Computed values

Zn diffusion along the (21-31) twin boundary in hcp Ru; GGA-PBEsol (remark: the same calculation in r2SCAN missed its lab check); energy of the substitutional Zn above the most stable state of Zn there: 0.00 eV; energy of the pair of substitutional Zn and a vacancy on Ru sites above the most stable state of Zn there: 1.12 eV; energy of the Zn interstitial or interstitialcy above the most stable state of Zn there: 1.21 eV